DFT results

Compound	Space group	Case	Method	Remark	Result
EuGeN2	P3m1	+1.2% uniaxial strain along [1-100]	MACE-MPA-0 (machine-learned potential)	doubtful: it relaxed to a cell whose proportions differ from the given one's by over 8%	energy relative to the unstrained structure 0.565 meV/atom; uniaxial stress σ (positive in tension) 0.899 GPa
fluorite-type BaCl₂	-	-0.75% axial strain in the [001] direction	LDA	doubtful	average electron effective mass 0.84 m0